First-principles data

PBEsol predicts that Zn2CdMg3O6 (P3m1) has a formation energy per atom of -1.96 eV/atom.
HSE12s gives AlCdScO4 (R3m) (on the lattice of ScZnAlO4) a theoretical minimum direct band gap of 4.504 eV.